{"formula": "NH2/NH-terminated amorphous Si3N4 (4.3 NH2/nm², 4.3 NH/nm²)", "case": "Mo(CO)6 adsorbed on a full inhibitor layer of benzenethiol (bound by PhSH + NH2* → C6H5S* + NH3; 3.4 per nm²), less one molecule per cell,, slab cell with a surface area of 1.16 nm²", "xc": "r2SCAN+rVV10", "remark": "not checked against measurements; one patch of a glass that a learned potential made; the slab has a lower form", "molecular adsorption energy (negative if bound) [eV]": -0.49}
{"formula": "alpha-GaN", "case": "interstitial ruthenium atom (Ru(i))", "xc": "r2SCAN", "remark": "this charge state isn't settled", "distance from the Ru atom to its nearest neighbour, N (charge 0) [Å]": 1.83}